Computed values

DFT-HSE06 predicts that GaBAsSb (space group P3m1) (remark: doubtful: it includes the strain energy of another functional's geometry) has a ΔE$_{f}$ of 0.2 eV atom⁻¹.

DFT-HSE06 predicts that Hf2ZrNi (space group P4/mmm) (remark: doubtful: it includes the strain energy of another functional's geometry) has a ΔE$_{f}$ of -0.2 eV atom⁻¹.

DFT-PBEsol gives PdBaAs$_{2}$ (space group Cmcm) a ΔE$_{f}$ of -0.9 eV atom⁻¹.

vdW-DF-cx gives Sc2NiAg (space group P4/mmm) (remark: doubtful: it includes the strain energy of another functional's geometry) a ΔE$_{f}$ of -0.4 eV atom⁻¹.

DFT-HSE06 predicts that Ag$_{4}$NaCl$_{5}$ (space group I4/mmm) has a ΔE$_{f}$ of -0.9 eV atom⁻¹.

r2SCAN-L predicts that InCu$_{6}$Ag (space group P$\bar{6}$m2) has a ΔE$_{f}$ of 0.0 eV atom⁻¹.

DFT-PBEsol gives Mg4ZnHgO6 (space group C2/m) a ΔE$_{f}$ of -2.0 eV atom⁻¹.

AM05 predicts that GaInSc$_{2}$N$_{4}$ (space group R3m) (remark: doubtful: it includes the strain energy of another functional's geometry) has a ΔE$_{f}$ of -0.9 eV atom⁻¹.

DFT-PBEsol predicts that Bi$_{2}$Ag$_{2}$RbNa$_{3}$ (space group Pm) has a ΔE$_{f}$ of -0.2 eV atom⁻¹.

DFT-r2SCAN gives AlAu$_{2}$CaS$_{4}$ (space group I$\bar{4}$2m) a ΔE$_{f}$ of -0.9 eV atom⁻¹.

DFT-HSE06 gives ordered ScTe$_{1.75}$Se$_{0.25}$ (space group P1) a ΔE$_{f}$ of -1.2 eV atom⁻¹.

DFT-HSE06 gives Hf2NbTiN2 (space group Amm2) (remark: doubtful: it includes the strain energy of another functional's geometry) a ΔE$_{f}$ of -1.2 eV atom⁻¹.

DFT-HSE06 predicts that AgCaF$_{4}$ (space group I4/mcm) has a ΔE$_{f}$ of -2.5 eV atom⁻¹.

RPA@r2SCAN gives Cu$_{3}$Ni (space group Cmmm) a ΔE$_{f}$ of 0.0 eV atom⁻¹.

DFT-r2SCAN gives Cu2CdHfS2Se2 (space group Fmm2) a ΔE$_{f}$ of -0.8 eV atom⁻¹.

r2SCAN+rVV10 gives PtNiCu2 (space group I-4m2) a ΔE$_{f}$ of -0.1 eV atom⁻¹.

DFT-PBEsol predicts that SrSb (space group P6$_{3}$/mmc) has a ΔE$_{f}$ of -0.9 eV atom⁻¹.

DFT-r2SCAN gives RuMn$_{2}$C$_{6}$As$_{6}$ (space group P$\bar{3}$1m) a ΔE$_{f}$ of 1.1 eV atom⁻¹.

DFT-PBEsol predicts that PtWS$_{3}$Se (space group P3m1) (remark: doubtful: it includes the strain energy of another functional's geometry) has a ΔE$_{f}$ of -0.4 eV atom⁻¹.

DFT-r2SCAN gives PbCdAgNaO$_{4}$ (space group I$\bar{4}$) a ΔE$_{f}$ of -0.9 eV atom⁻¹.

DFT-r2SCAN gives AlGeP (space group P3m1) a ΔE$_{f}$ of -0.4 eV atom⁻¹.

DFT (LDA) predicts that tetragonal SiS2 (space group I-42d) has a ΔE$_{f}$ of -0.8 eV atom⁻¹. In the lab, SiS2 (Ibam) shows a formation enthalpy of -250.6 kJ/mol, or -0.8658 eV/atom (298 K).

r2SCAN+D3(BJ)-ATM predicts that Ba$_{4}$N$_{2}$HCl (space group R$\bar{3}$m) has a ΔE$_{f}$ of -1.2 eV atom⁻¹.

PET-OMat-S (machine-learned potential) predicts that Ga$_{3}$As$_{2}$Sb (space group P3m1) has a ΔE$_{f}$ of -0.2 eV atom⁻¹.

DFT (LDA) predicts that BaO$_{3}$ (space group Aea2) has a ΔE$_{f}$ of -1.7 eV atom⁻¹.

DFT-HSE06 predicts that La2LuO3 (space group P-3m1) (remark: doubtful: it includes the strain energy of another functional's geometry) has a ΔE$_{f}$ of -2.9 eV atom⁻¹.

DFT (LDA) gives In$_{2}$Ni$_{3}$PdZr$_{2}$ (space group P$\bar{4}$m2) (remark: doubtful: it includes the strain energy of another functional's geometry) a ΔE$_{f}$ of -0.5 eV atom⁻¹.

OFR2 gives Sc$_{3}$SiC (space group Pm$\bar{3}$m) a ΔE$_{f}$ of -0.8 eV atom⁻¹.

PBEsol+D3(BJ) predicts that Hg$_{2}$SrGe$_{2}$ (space group I4/mmm) (remark: doubtful: it includes the strain energy of another functional's geometry) has a ΔE$_{f}$ of -0.3 eV atom⁻¹.

DFT-PBEsol predicts that PtAgCu2 (space group I4/mmm) has a ΔE$_{f}$ of 0.0 eV atom⁻¹.

DFT-r2SCAN gives PdKCsC$_{2}$ (space group P3m1) a ΔE$_{f}$ of -0.1 eV atom⁻¹.

r2SCAN+rVV10 predicts that ordered TlI$_{0.25}$Cl$_{0.75}$ (space group Cm) has a ΔE$_{f}$ of -1.1 eV atom⁻¹.